* intermetallic ScPtAl (Pnma): phonons alone in r2SCAN, at 300 K r2SCAN electron mean free path at 300 K 6.9 nm